crystal & space group & functional & electric field gradient V_zz at Ti [×10²¹ V/m²] & quadrupole asymmetry parameter for titanium & modulus of the titanium nuclear quadrupole coupling e²Qq/h [MHz] & highest Ti NQR frequency [MHz] & electric field gradient V_zz at Mo [×10²¹ V/m²] & quadrupole asymmetry parameter for molybdenum \\
\hline
tetragonal MoTiGd2O8 & I-4 & r²SCAN & 3.57 & 0.00 & 21.3 & 4.57 & 9.66 & 0.00 \\